Calculated properties

r2SCAN gives the Zr-Co-Ga compound Zr₂CoGa₃ (#8) a maximum spin moment within an atomic sphere of 1.31 μ_B.
r²SCAN+U gives Na₂BiCuF₈ (sodium bismuth copper fluoride) (#2) a maximum spin moment within an atomic sphere of 0.75 μ_B.
r2SCAN gives Fe₃IrP₂ (iron iridium phosphide) (#26) a maximum spin moment within an atomic sphere of 2.53 μ_B and an energy of the most stable non-altermagnetic spin configuration with respect to the most stable altermagnetic one of -131 meV per magnetic atom.
r2SCAN predicts that Gd₄O₄Se₄Ti (#12) has a maximum spin moment within an atomic sphere of 6.85 μ_B.